Calculated properties

r2SCAN predicts that La6FeIn2 (#189) has a density of states at the Fermi level of 0.62 per eV per atom.

r2SCAN predicts that Na2Ba3(CN2)4 (#14) has a n(Ba 5p) per atom summed over filled states of 5.9, a centroid of the occupied Ba 5p PDOS (E_VBM = 0) of -11.80 eV, a n(C 2p) per atom summed over filled states of 2.0, a centroid of the occupied C 2p PDOS (E_VBM = 0) of -4.75 eV, a n(N 2p) per atom summed over filled states of 4.1 and a centroid of the occupied N 2p PDOS (E_VBM = 0) of -2.92 eV.

r²SCAN+rVV10 gives SrPd2Bi2 (#11) a shear modulus μ of 16.6 GPa, an elastic modulus of 46.5 GPa, a Poisson's ratio (μ) of 0.40, a mass density of 9.50 g/cc, a K of 74.8 GPa and a universal anisotropy of 0.44.

r2SCAN predicts that MgNbPd6 (#123) has an orbital-resolved DOS at E_F for Nb 4d (eV⁻¹ per Nb atom) of 0.47 and an orbital-resolved DOS at E_F for Pd 4d (eV⁻¹ per Pd atom) of 0.29.

r2SCAN predicts that Sr2Ru2BP2 (C2/m) has an interband part of Im ε(ω) at a photon energy of 3 eV of 9.6 and an interband part of Im ε(ω) at a photon energy of 5 eV of 6.2.

r2SCAN predicts that FrY(BH4)4 (I41/a) has a m_e* of 2.20 m_0.

r²SCAN+rVV10 gives Y4CuAt5 (#12) an orbital-resolved DOS at E_F for Y 4d (eV⁻¹ per Y atom) of 0.68, an orbital-resolved DOS at E_F for Cu 3d (eV⁻¹ per Cu atom) of 0.20 and an orbital-resolved DOS at E_F for At 6p (eV⁻¹ per At atom) of 0.021.

r2SCAN predicts that Ti6TaCo5 (#71) has a density of states at the Fermi level of 0.56 per eV per atom.

r²SCAN+rVV10 gives In3Te2Se (#139) an avg. Bader charge (In) of 0.74 e, an avg. Bader charge (Te) of -0.65 e and an avg. Bader charge (Se) of -0.92 e.

r2SCAN predicts that aragonite-type strontium carbonate has a stiffness matrix element C11 of 77.2 GPa, a stiffness matrix element C12 of 34.6 GPa, a stiffness matrix element C13 of 45.2 GPa, a stiffness matrix element C22 of 156 GPa, a stiffness matrix element C23 of 56.7 GPa and a stiffness matrix element C33 of 109 GPa.

r²SCAN+rVV10 predicts that Ag2InTe3 (#9) has a plasma energy of 2.56 eV, an rms electron group velocity at E_F of 4.17 ×10⁵ m/s, a ρ_0 × λ of 33.9 ×10⁻¹⁶ Ω m², a ħω_p,min of 2.25 eV, a maximum plasma energy ħω_p of 2.93 eV and a figure of merit ρλ along the optimal transport axis of 25.5 ×10⁻¹⁶ Ω m².

r2SCAN predicts that Th4AmO10 (I4/mmm) has an orbital-resolved DOS at E_F for Th 6d (eV⁻¹ per Th atom) of 0.002, an orbital-resolved DOS at E_F for Th 5f (eV⁻¹ per Th atom) of 0.004, an orbital-resolved DOS at E_F for Am 6d (eV⁻¹ per Am atom) of 0.018, an orbital-resolved DOS at E_F for Am 5f (eV⁻¹ per Am atom) of 1.23 and an orbital-resolved DOS at E_F for O 2p (eV⁻¹ per O atom) of 0.032.

r²SCAN + spin-orbit coupling predicts that arsenic dioxide (#11) has a VB spin splitting of 0.00 meV, a valence-band spin-splitting coefficient α of 0.00 eV Å, a spin-orbit-induced spin splitting in the conduction band of 0.00 meV and a coefficient α of the linear-in-k spin splitting in the conduction band of 0.00 eV Å.

r2SCAN predicts that TaW (Imma) (remark: metallic, and in good metals electrons carry most of the heat) has an electronic thermal conductivity LσT at 300 K (Wiedemann–Franz) of 89 W/m·K, a B/G of 2.78, a longitudinal elastic wave velocity (v_l) of 4.58 km s⁻¹, a transverse elastic wave velocity v_t of 2.26 km s⁻¹, a mean sound velocity v_m of 2.53 km s⁻¹, a Θ_D of 294 K and a κ_min of 0.77 W/m·K.

r2SCAN gives Mg3HfFe8 (R3m) a magnetization of 1.23 T and a DOS spin polarization at E_F of -52 %.

r²SCAN + spin-orbit coupling predicts that PbSbS2Cl (#11) has a r2SCAN band gap with spin-orbit coupling of 1.53 eV.